- ordered Hg0.2Cd0.8Te (space group No. 82): PET-OMat-S (machine-learned potential) heat of formation -0.40 eV/atom
- BiO3Sc (space group No. 161): HSE06 calculated band gap 4.22 eV
- Al4Cu3NiTi4 (space group No. 6): LDA (remark: doubtful: it includes the strain energy of another functional's geometry) heat of formation -0.31 eV/atom
- Ge2N2O (space group No. 44), -1.5% uniaxial deformation along [010]: PBE+D3 hole conductivity effective mass (directional harmonic mean) 1.425 mₑ, strain energy 1.409 meV per atom, uniaxial stress σ (positive in tension) -2.151 GPa
- ordered Na0.5Li0.5MnO2 (space group No. 3), uniaxially strained by -3% along [001], zero transverse strain: SevenNet-0+D3(BJ) (machine-learned potential) strain energy 4.960 meV per atom, uniaxial stress σ (positive in tension) -5.342 GPa
- Bi2Ge2Te5 (space group No. 8): PET-OMAD-S (machine-learned potential) (remark: without LO-TO splitting) highest optical phonon frequency at Γ 160 cm^-1
- BiGa4N3 (space group No. 115): revPBE density of states within about 0.2 eV of the Fermi energy 0.272 states/eV per atom
- PbSi14Sn (space group No. 111): GFN1-xTB (tight binding) cell volume per atom 23.5 Å^3/atom
- AlSn (space group P-6m2): PBE cell length a 4.268 Å, unit-cell edge length c 3.219 Å, mass density 4.765 g cm⁻³, average nearest-neighbor distance ⟨d_NN⟩ 2.943 Å, shortest center-to-vertex distance in the Al coordination polyhedron 2.943 Å, first-shell Al bond distance (max.) 3.219 Å
- NbO9Sr3Zr2 (space group No. 164): PBE density of states within about 0.4 eV of the Fermi energy 0.200 states/eV per atom
- Cs2AuAlCl6 (space group Pmn21), at 4 GPa: HSE06@PBE calculated minimum direct band gap 3.318 eV
- ZnPb3 (space group I4/mmm): PBE cell volume per atom 28.7 Å^3/atom
- stishovite (O2Si) (space group No. 136), P = 8 GPa: BLYP+D3 C13 186.3 GPa, C33 716.3 GPa, C44 245.2 GPa [experimental value: O2Si (stishovite (rutile structure), P42/mnm) at ambient pressure: C13 203 GPa (298 K), C33 776 GPa (298 K), C44 252 GPa (298 K)]
- NbO6Sr2Ti (space group No. 123), -1.5% isotropic strain within the (001) plane: r2SCAN cell volume per atom 12.3 Å^3/atom
- In2PAs (space group R3m): PET-OMAD-S (machine-learned potential) heat of formation -0.19 eV/atom
- ordered Ga0.75Al0.25Sb (space group No. 115): PBEsol cell volume per atom 28.8 Å^3/atom
- ordered Si2.25Ge0.75N4 (space group No. 1), -1.5% isotropic strain within the (100) plane: PBE calculated band gap 4.03 eV
- FeMoNi (space group No. 156): PET-OMat-S (machine-learned potential) cell volume per atom 12.9 Å^3/atom
- AuCs2CuO4 (space group No. 38): SevenNet-0 (machine-learned potential) (remark: without LO-TO splitting) highest optical phonon frequency at Γ 597 cm^-1
- O3Y2 (space group No. 114): r2SCAN cell length a 7.769 Å, unit-cell edge length c 5.905 Å, mass density 4.209 g cm⁻³, average nearest-neighbor distance ⟨d_NN⟩ 2.164 Å, shortest center-to-vertex distance in the Y coordination polyhedron 2.158 Å, first-shell Y bond distance (max.) 2.334 Å [experimental value: O3Y2 (Ia-3): density 5.031 g/cm³ (theoretical density of full-dense solid)]
- ordered In0.2Ga0.8P0.6As0.4 (space group No. 160), -1% isotropic strain within the (10-10) plane: GFN1-xTB (tight binding) strain energy 1.858 meV per atom, mean in-plane normal stress in the tension-positive convention -1.293 GPa
- ordered W0.5Mo0.5SSe (space group No. 187): PBE+D3(BJ) K_0 60 GPa
- Al8Fe4Th (space group No. 139): r2SCAN (remark: doubtful) cell volume per atom 15.0 Å^3/atom
- N2OSi2 (space group No. 36), +1% isotropic strain within the (100) plane: PBEsol (remark: without LO-TO splitting) highest optical phonon frequency at Γ 1063 cm^-1
- GaP (space group No. 166): PBE (remark: doubtful: it includes the strain energy of another functional's geometry) E − E_ZB 121.3 meV per atom
- Cr3N4Zr (space group No. 166): PBE mass density 6.433 g cm⁻³, average nearest-neighbor distance ⟨d_NN⟩ 2.107 Å, cell length a 3.068 Å, unit-cell edge length c 28.80 Å, average of the 6 shortest interatomic distances from the Cr site 2.109 Å
- cubic O3PbZr: PBEsol (remark: doubtful) hole conductivity effective mass (directional harmonic mean) 1.587 mₑ
- face-centered cubic Au: CHGNet 0.3.0 (machine-learned potential) shear modulus (VRH average) 7.72 GPa, modulus of elasticity (Hill average) 22.63 GPa, C11 115.3 GPa, C12 103.4 GPa, C44 9.19 GPa, VRH Poisson's ratio 0.465 [experimental value: shear modulus 27 GPa (fcc), Young's modulus 78 GPa (isotropic), C11 186 GPa (fcc), C12 166 GPa (single crystal), C44 42 GPa (fcc), Poisson's ratio 0.42 (fcc, as drawn)]
- ordered MoS1.5Se0.5 (space group No. 164), +2% isotropic strain within the (0001) plane: LDA hole conductivity effective mass (directional harmonic mean) 0.677 mₑ, strain energy 12.15 meV per atom, mean in-plane normal stress in the tension-positive convention 5.264 GPa
- Cd2HgS2Se (space group No. 156), -1.6% isotropic strain within the (0001) plane: Stillinger-Weber (force field) cell volume per atom 25.3 Å^3/atom
- AlFeO6Sc2 (space group No. 146): PBEsol mass density 4.313 g cm⁻³, average nearest-neighbor distance ⟨d_NN⟩ 1.937 Å, cell length a 5.132 Å, unit-cell edge length c 13.61 Å, average of the 6 shortest interatomic distances from the Sc site 2.115 Å
- ordered W0.5Mo0.5Se2 (space group No. 164): PBEsol m_e* 0.56 mₑ